Simulation summary

compound; symmetry; case; theory; remark; gallium-69 contact hyperfine constant [MHz]; anisotropic part (A∥ − a_iso)/2 of the ⁶⁹Ga hyperfine interaction [MHz]
wurtzite GaN; P63mc; V_Ga, charge 0, spin 3/2, about C3v symmetry, nucleus: Ga with 4 N at 1.92 to 1.95 Å, 1.92 Å from the atom with the most spin, mean of 3 alike; DFT-HSE06; the isotropic part lacks core polarization; -29.4; 0.99
InGaZnO4; P2/m; Mn_Ga, Ga and Zn ordered in rows, charge +1, spin 3/2, about Cs symmetry, nucleus: Ga with 5 O at 1.86 to 2.17 Å, 3.36 Å from the atom with the most spin, mean of 2 alike; r²SCAN on HSE06 geometries; "the isotropic part lacks core polarization; in a test radical the isotropic part was over 25% off the all-electron value"; 27.8; 1.42
beta-Ga2O3; C2/m; N_i, charge +2, spin 1/2, about C1 symmetry, nucleus: Ga with 6 O at 1.91 to 2.17 Å, 3.28 Å from the atom with the most spin; PBEsol on HSE06 geometries; the isotropic part lacks core polarization; 54.3; 4.04
beta-Si3N4; -; Ga_Si, charge 0, spin 1/2, about Cs symmetry, nucleus: Ga with 4 N at 1.85 to 1.95 Å, part of the defect, 1.95 Å from the atom with the most spin; PBEsol on HSE06 geometries; the isotropic part lacks core polarization; -41.5; -1.43
cubic GaP; -; V_P, charge 0, spin 1/2, about Cs symmetry, nucleus: Ga with 3 P at 2.39 to 2.49 Å, 3.59 Å from the atom with the most spin; r²SCAN on HSE06 geometries; "this charge is never the stable one; rough, as it's sensitive to the k-mesh; the isotropic part lacks core polarization; in a test radical the isotropic part was over 25% off the all-electron value"; 282; 14.7
zinc-blende GaAs; F-43m; Ga on As's site, charge -1, spin 1/2, about C3v symmetry, nucleus: Ga with 1 Ga at 2.39 Å and 3 As at 2.46 to 2.50 Å, 2.39 Å from the atom with the most spin, mean of 3 alike; r²SCAN on HSE06 geometries; "rough, as it's sensitive to the k-mesh; the isotropic part lacks core polarization; in a test radical the isotropic part was over 25% off the all-electron value"; 31.7; 6.39